PbO (lead oxide) [No. 62], 2D slab, 4 monolayers | BEEF-vdW | VBM depth below vacuum: 4.74 eV
SnS (tin sulfide) [No. 129], (001) slab, 11.8-Å-thick slab | PBEsol | VBM depth below vacuum: 4.37 eV; vs measured: SnS (Pnma): ionisation energy = 4.71 eV (single crystal, 300 K, XPS)